Computed values

TiN(111), with a full layer of O in the places of the next N; r2SCAN ΔSCF on r2SCAN+rVV10 geometries (remark: its lab check passed, but had no case like this; an idealized termination; its calibration, in a metal, may not carry over); Ti 2p3/2 XPS peak position in the bulk (interior line, binding energy from the Fermi level, calibrated to one measured peak): 454.73 eV
bare C54-TiSi2(001), surface Ti atom (bonded to 8 Si, and to O of the adsorbate; level with the adsorbate-free surface's top heavy atom; one of 2 alike) beside intact adsorbed EtCOOH, coverage 0.64 per nm²; r2SCAN ΔSCF on r2SCAN+rVV10 geometries (remark: its lab check passed, but had no case like this; the thin slab distorts; the surface is metastable, as it has a lower form; its calibration, in a metal, may not carry over; a bond of the surface opens); binding energy of the Ti 2p3/2 photoemission line (zero at the Fermi level, calibrated using one measured line): 453.91 eV